Simulation summary

(101) surface of α-cristobalite SiO₂ with 4.9 NH₂ groups per nm², band of the symmetric N-H stretch of NH2 bonded to Si (4 modes per cell) at the reacting site after the step N-H* + HfCl4 → N-HfCl3* + HCl, 1.6 nm² surface cell; HSE06-D3(BJ) (remark: one of several forms of this termination; the product may have lower forms); mean bond length ⟨r⟩ of the stretching bonds: 1.012 angstrom
otherwise H-covered Si(110), band of the Si-H stretch of SiH bonded to Ge and two Si (one mode per cell) at the reacting site before the step SiH2Cl2(g) → SiH2Cl* + Cl* (at two bonded surface atoms (bare Ge and bare Ge)), 1.3 nm² cell; rev-vdW-DF2; mean bond length ⟨r⟩ of the stretching bonds: 1.511 angstrom